At the transition-state theory on r2SCAN+rVV10 with RPBE's prefactor level, a single Cu adatom on 1 ML pseudomorphic Cu/Co(0001) (remark: not checked against measurements; the added element's arrangement is assumed; only a scale, as the barrier is under 3 kT) shows an adatom hop rate per path along the easy diffusion direction at 25 °C of 3e+11 s⁻¹, an adatom hop rate per path along the easy diffusion direction at 100 °C of 4.2e+11 s⁻¹, an adatom hop rate per path along the easy diffusion direction at 250 °C of 6.3e+11 s⁻¹ and an adatom hop rate per path along the easy diffusion direction at 400 °C of 7.9e+11 s⁻¹.
According to transition-state theory on PBEsol with r2SCAN+rVV10's prefactor, an isolated Cu adatom on Cu(100) with 0.25 ML of Sb substituted into the surface layer (remark: not checked against measurements; the adatom is metastable, as it's lower once it enters or rearranges the surface; the added element's arrangement is assumed) has an adatom hop rate per path along the easy diffusion direction at 25 °C of 84000 s⁻¹, an adatom hop rate per path along the easy diffusion direction at 100 °C of 2.9e+06 s⁻¹, an adatom hop rate per path along the easy diffusion direction at 250 °C of 1.6e+08 s⁻¹ and an adatom hop rate per path along the easy diffusion direction at 400 °C of 1.5e+09 s⁻¹.
According to transition-state theory on RPBE with PBEsol's prefactor, a single Rh adatom on one layer of pseudomorphic Cu on Rh(111) (remark: not checked against measurements; the added element's arrangement is assumed) has an adatom hop rate per path along the easy diffusion direction at 25 °C of 8.9e+10 s⁻¹.
At the transition-state theory on rev-vdW-DF2 level, a single O adatom on bare θ-TaN(0001), ending in Ta (remark: the same calculation in r2SCAN+rVV10 missed its lab check on barriers) shows an adatom hop rate per path along the easy diffusion direction at 25 °C of 0.0014 s⁻¹, an adatom hop rate per path along the easy diffusion direction at 100 °C of 2.2 s⁻¹, an adatom hop rate per path along the easy diffusion direction at 250 °C of 9600 s⁻¹ and an adatom hop rate per path along the easy diffusion direction at 400 °C of 1e+06 s⁻¹.
According to transition-state theory on RPBE with r2SCAN+rVV10's prefactor, a single Ru adatom on W(110) with Mg in a quarter of its top layer (remark: not checked against measurements; the added element's arrangement is assumed) has an adatom hop rate per path along the easy diffusion direction at 25 °C of 3.4e-21 s⁻¹, an adatom hop rate per path along the easy diffusion direction at 100 °C of 1.5e-14 s⁻¹, an adatom hop rate per path along the easy diffusion direction at 250 °C of 5.6e-07 s⁻¹ and an adatom hop rate per path along the easy diffusion direction at 400 °C of 0.0088 s⁻¹.
According to transition-state theory on PBEsol, a W adatom on Al(111) (remark: the same calculation in r2SCAN+rVV10 missed its lab check on barriers; functionals disagree on its spin; the prefactor is assumed, and may be tenfold off) has an adatom hop rate per path along the easy diffusion direction at 25 °C of 2.8e+09 s⁻¹, an adatom hop rate per path along the easy diffusion direction at 100 °C of 1.6e+10 s⁻¹, an adatom hop rate per path along the easy diffusion direction at 250 °C of 1.3e+11 s⁻¹ and an adatom hop rate per path along the easy diffusion direction at 400 °C of 4.6e+11 s⁻¹.
At the transition-state theory on PBEsol with r2SCAN+rVV10's prefactor level, an isolated W adatom on one Al layer pseudomorphic with Ru(0001) (remark: not checked against measurements; functionals disagree on its spin; the added element's arrangement is assumed) shows an adatom hop rate per path along the easy diffusion direction at 25 °C of 3.6e+07 s⁻¹, an adatom hop rate per path along the easy diffusion direction at 100 °C of 3.3e+08 s⁻¹, an adatom hop rate per path along the easy diffusion direction at 250 °C of 4.3e+09 s⁻¹ and an adatom hop rate per path along the easy diffusion direction at 400 °C of 1.8e+10 s⁻¹.
At the transition-state theory on RPBE with r2SCAN+rVV10's prefactor level, a single Rh atom adsorbed on TiN(111) with a complete O overlayer at the bulk-continuation N sites (remark: the same calculation in r2SCAN+rVV10 missed its lab check on barriers; an idealized termination) shows an adatom hop rate per path along the easy diffusion direction at 25 °C of 1e+10 s⁻¹, an adatom hop rate per path along the easy diffusion direction at 100 °C of 3.2e+10 s⁻¹ and an adatom hop rate per path along the easy diffusion direction at 250 °C of 1.1e+11 s⁻¹.
According to transition-state theory on r2SCAN+rVV10, a single Cu adatom on Ta(110) with Au in a quarter of its top layer (remark: not checked against measurements; the added element's arrangement is assumed) has an adatom hop rate per path along the easy diffusion direction at 25 °C of 5000 s⁻¹, an adatom hop rate per path along the easy diffusion direction at 100 °C of 280000 s⁻¹, an adatom hop rate per path along the easy diffusion direction at 250 °C of 2.7e+07 s⁻¹ and an adatom hop rate per path along the easy diffusion direction at 400 °C of 3.4e+08 s⁻¹.
According to transition-state theory on r2SCAN+rVV10, an isolated Cr atom on a single MoS2 layer (remark: this method missed its lab check on barriers) has an adatom hop rate per path along the easy diffusion direction at 25 °C of 1.9e+08 s⁻¹, an adatom hop rate per path along the easy diffusion direction at 100 °C of 1.4e+09 s⁻¹, an adatom hop rate per path along the easy diffusion direction at 250 °C of 1.4e+10 s⁻¹ and an adatom hop rate per path along the easy diffusion direction at 400 °C of 5.1e+10 s⁻¹.
At the transition-state theory on r2SCAN+rVV10 with RPBE's prefactor level, a F adatom on Ni(111) (remark: this method missed its lab check on barriers) shows an adatom hop rate per path along the easy diffusion direction at 25 °C of 9.3e+08 s⁻¹, an adatom hop rate per path along the easy diffusion direction at 100 °C of 4.9e+09 s⁻¹, an adatom hop rate per path along the easy diffusion direction at 250 °C of 3.2e+10 s⁻¹ and an adatom hop rate per path along the easy diffusion direction at 400 °C of 9.2e+10 s⁻¹.
According to transition-state theory on RPBE with r2SCAN+rVV10's prefactor, a Mo adatom on Ag(100) (remark: the same calculation in r2SCAN+rVV10 missed its lab check on barriers) has an adatom hop rate per path along the easy diffusion direction at 25 °C of 51000 s⁻¹, an adatom hop rate per path along the easy diffusion direction at 100 °C of 1.8e+06 s⁻¹, an adatom hop rate per path along the easy diffusion direction at 250 °C of 1.1e+08 s⁻¹ and an adatom hop rate per path along the easy diffusion direction at 400 °C of 1e+09 s⁻¹.
According to transition-state theory on RPBE with r2SCAN+rVV10's prefactor, a single Mo adatom on Mo(110) with Cu in a quarter of its top layer (remark: not checked against measurements; the added element's arrangement is assumed) has an adatom hop rate per path along the easy diffusion direction at 25 °C of 2.6e-05 s⁻¹, an adatom hop rate per path along the easy diffusion direction at 100 °C of 0.064 s⁻¹, an adatom hop rate per path along the easy diffusion direction at 250 °C of 480 s⁻¹ and an adatom hop rate per path along the easy diffusion direction at 400 °C of 66000 s⁻¹.
According to transition-state theory on r2SCAN+rVV10, a single Ag adatom on bare GaN(10-10) (remark: this method missed its lab check on barriers) has an adatom hop rate per path along the easy diffusion direction at 25 °C of 3.4e+06 s⁻¹, an adatom hop rate per path along the easy diffusion direction at 100 °C of 5e+07 s⁻¹, an adatom hop rate per path along the easy diffusion direction at 250 °C of 1.1e+09 s⁻¹ and an adatom hop rate per path along the easy diffusion direction at 400 °C of 6e+09 s⁻¹.
According to transition-state theory on PBEsol with r2SCAN+rVV10's prefactor, an isolated Ru adatom on 2 ML of pseudomorphic Cu on Ir(111) (remark: not checked against measurements; the adatom is metastable, as it's lower once it enters or rearranges the surface; it's partly embedded in the top layer; the added element's arrangement is assumed) has an adatom hop rate per path along the easy diffusion direction at 25 °C of 310000 s⁻¹, an adatom hop rate per path along the easy diffusion direction at 100 °C of 8.7e+06 s⁻¹, an adatom hop rate per path along the easy diffusion direction at 250 °C of 3.9e+08 s⁻¹ and an adatom hop rate per path along the easy diffusion direction at 400 °C of 3.2e+09 s⁻¹.
At the transition-state theory on PBEsol level, a Ru adatom on Pd(111) (remark: the same calculation in r2SCAN+rVV10 missed its lab check on barriers) shows an adatom hop rate per path along the easy diffusion direction at 25 °C of 5.4e+10 s⁻¹ and an adatom hop rate per path along the easy diffusion direction at 100 °C of 1.2e+11 s⁻¹.